crystal  symmetry  case  functional  remark  result
C5H5Cl3Ti  P2_1/m  external pressure of 1 GPa  LDA  doubtful  hole mass (harmonic mean over directions) 3.684 m_e
Zr2TiWSi4  Pm  -  MACE-MPA-0 (machine-learned potential)  -  bulk modulus 155 GPa
LaAlP2O6  R-3m  external pressure of 10 GPa  GW (G0W0@HSE06)  -  computed smallest direct gap 5.271 eV
Pb3Nb2O8  R-3m  -  LDA  -  hole mass (harmonic mean over directions) 0.891 m_e
Mo2NiCuAl4  Amm2  -  PET-OMat-S (machine-learned potential)  without LO-TO splitting  top optical phonon 386 cm-1
BeCd4Se3Te2  Imm2  on the lattice of BeZn4Se3Te2  r²SCAN  -  mean distance to the nearest neighbour 2.457 Å; mean distance from the Cd site to its 4 nearest neighbours 2.553 Å
ClF5  Cmc2_1  -  GLLB-SC  -  mean electron mass 4.51 m_e
MgTaCu4  F-43m  biaxial ε∥ = -0.75%, (001) plane  PET-MAD-S 1.6 (machine-learned potential)  -  energy relative to the unstrained cell 0.846 meV/atom; mean in-plane stress, positive in tension -1.341 GPa
SnAsS3  R-3  -  LDA  -  hole mass (harmonic mean over directions) 0.696 m_e
AsTe  Fm-3m  ε_[001] = -1%, uniaxial  GGA-PBEsol  -  volume 24.9 Å³/atom
Sc2IrNi2Pt  C2/c  shear strain of +2.25% between the [001] and [010] directions  GGA-PBEsol  -  density of states within about 0.4 eV of the Fermi level 0.861 states/eV per atom; energy relative to the unstrained cell 1.897 meV/atom; shear stress 1.810 GPa
KNa2P  R3m  -  PBE0  -  computed smallest direct gap 1.201 eV
La2NiLiGe4  Amm2  -  MVS  -  density of states within about 0.2 eV of the Fermi level 0.315 states/eV per atom
CoNiAgSb4  C2/m  biaxial ε∥ = -1%, (010) plane  r²SCAN  -  volume 20.4 Å³/atom
ordered InAs0.875Sb0.125  P-4m2  -  HSE12  -  computed smallest direct gap 0.558 eV; hole mass (harmonic mean over directions) 0.080 m_e
TaWRhNi5  Amm2  -  GGA-PBEsol  without LO-TO splitting  top optical phonon 290 cm-1